DFT results

According to r²SCAN+rVV10, Er-doped wurtzite GaN with Er on 50% of cation sites (fully relaxed, one Ga24Er24N48 SQS, uniform switching through the layered hexagonal (P6_3/mmc) structure) (remark: 4f levels left out) has a transition-state cell volume normalised by the number of cation sites of 27.54 Å^3, a c/a ratio at the transition state of 1.315 and a calculated energy gap (at the transition state) of 1.46 eV. According to r²SCAN+rVV10, La-doped zinc-blende Ga0.75Sc0.25N (4.17% of cations replaced) (fully relaxed, single Ga34Sc12La2N48 SQS) has a volume per cation of 24.76 Å^3. According to r²SCAN+rVV10, Lu:HfO2 in the antipolar Pbca phase, 18.8 cation% Lu, with compensating V_O on 4.69% of O sites (fully relaxed, single Hf26Lu6O61 SQS) has a volume per cation of 33.52 Å^3. According to r²SCAN+rVV10, La-doped zinc-blende Ga0.75Sc0.25N (2.08% of cations replaced) (fully relaxed, single Ga35Sc12LaN48 SQS) has a volume per cation of 24.42 Å^3. According to r²SCAN+rVV10, wurtzite Al0.67Sc0.33N with Ca on 18.8% of the cation sites and compensating vacancies on 6.25% of the N sites (stress-free, one quasi-random Al23Sc16Ca9N45 cell) has a volume per cation of 24.81 Å^3, a ratio of lattice constants c/a of 1.401 and a mean wurtzite internal parameter u of 0.4542. According to r²SCAN+rVV10, anion-doped polar o-ZrO2 with 3.12% of the anion sites occupied by N and 1.56% of the O sites vacant as charge compensation (Zr32O61N2 cell at zero stress, coherent polarization reversal along the Pbcm pathway, O ions moving across the cation planes) has a transition-state cell volume normalised by the number of cation sites of 33.36 Å^3 and a calculated energy gap (at the transition state) of 3.07 eV. At the r²SCAN+rVV10 level, wurtzite AlN with Y on 16.7% of the cation sites ((0001) film at -3% biaxial strain, one quasi-random Al40Y8N48 cell, uniform polarization reversal through the layered hexagonal structure) shows a transition-state cell volume normalised by the number of cation sites of 22.84 Å^3, a c/a ratio at the transition state of 1.725 and a calculated energy gap (at the transition state) of 2.64 eV. According to r²SCAN+rVV10, Gd-doped wurtzite Al0.83Sc0.17N with Gd on 12.5% of cation sites (fully relaxed, single Al34Sc8Gd6N48 SQS) has a volume per cation of 23.64 Å^3, a ratio of lattice constants c/a of 1.545 and a mean wurtzite internal parameter u of 0.3922. At the r²SCAN+rVV10 level, polar orthorhombic (Pca21) Hf0.5Zr0.5O2 with Lu on 12.5% of the cation sites and Nb on 12.5% of the cation sites (stress-free, one quasi-random Hf12Zr12Lu4Nb4O64 cell, uniform polarization reversal through the tetragonal structure) shows a transition-state cell volume normalised by the number of cation sites of 33.76 Å^3 and a calculated energy gap (at the transition state) of 3.51 eV. According to r²SCAN+rVV10, the polar Pca2₁ phase of Hf0.5Zr0.5O2 with 6.25 cat.% Er and compensating vacancies on 1.56% of O sites (all stresses relaxed to zero, one SQS model Hf15Zr15Er2O63, homogeneous (not domain-wall) switching with polar and spacer layers swapped) (remark: 4f levels left out) has a transition-state cell volume normalised by the number of cation sites of 33.82 Å^3 and a calculated energy gap (at the transition state) of 4.11 eV. According to r²SCAN+rVV10, Y-doped, O-deficient Pca2_1 HfO2 with Y on 6.25% of cation sites and O vacancies on 1.56% (charge-compensating) plus 1.56% (uncompensated) of the O sites (all stresses relaxed to zero, one SQS model Hf30Y2O62, homogeneous (not domain-wall) switching with polar and spacer layers swapped) has a transition-state cell volume normalised by the number of cation sites of 33.30 Å^3 and a calculated energy gap (at the transition state) of 1.53 eV. At the r²SCAN+rVV10 level, the polar Pca2₁ phase of Hf0.5Zr0.5O2 with 6.25 cat.% La and compensating vacancies on 1.56% of O sites ((001) film, -2% biaxial strain, one Hf15Zr15La2O63 SQS) shows a volume per cation of 33.27 Å^3, a mean polar displacement of the anions from their fluorite sites of 0.297 Å and an average in-plane normal stress, (σ_1 + σ_2)/2, tension positive of -8.9 GPa. At the r²SCAN+rVV10 level, polar orthorhombic (Pca21) ZrO2 with Ti on 6.25% of the cation sites ((111) film at -2% biaxial strain, one quasi-random Zr30Ti2O64 cell, uniform polarization reversal with oxygen crossing the cation planes, through Pbcm) shows a transition-state cell volume normalised by the number of cation sites of 32.28 Å^3 and a calculated energy gap (at the transition state) of 3.60 eV. At the r²SCAN+rVV10 level, Ni:Hf0.5Zr0.5O2 in the antipolar Pbca phase, 6.25 cation% Ni, with compensating V_O on 3.12% of O sites (fully relaxed, single Hf15Zr15Ni2O62 SQS) shows a volume per cation of 33.17 Å^3 and a M_tot per cell (spin only, FM start) of 4 μB. At the r²SCAN+rVV10 level, the polar Pca2₁ phase of Hf0.5Zr0.5O2 with 3.12 cat.% Be and compensating vacancies on 1.56% of O sites (fully relaxed, single Zr16Hf15BeO63 SQS) shows a volume per cation of 33.56 Å^3 and a mean polar displacement of the anions from their fluorite sites of 0.236 Å. According to r²SCAN+rVV10, wurtzite GaN with La on 8.33% of the cation sites ((0001) film at 0% biaxial strain, one quasi-random Ga44La4N48 cell) has a volume per cation of 23.98 Å^3, a ratio of lattice constants c/a of 1.616, a mean wurtzite internal parameter u of 0.3787 and an average in-plane normal stress, (σ_1 + σ_2)/2, tension positive of 0.0 GPa.